Simulation summary

Formula & Symmetry & Case & Theory & Remark & Total magnetization of the cell [μB] & max. atomic spin moment m$_{s}$ [μB] \\
\hline
MgHgZn$_{2}$S$_{4}$ & P3m1, No. 156 & nitrogen replacing sulfur (next to 1 Hg and 3 Zn), 6.25% N-doped & hybrid DFT (HSE06) & doubtful & 0.000 & 0.000 \\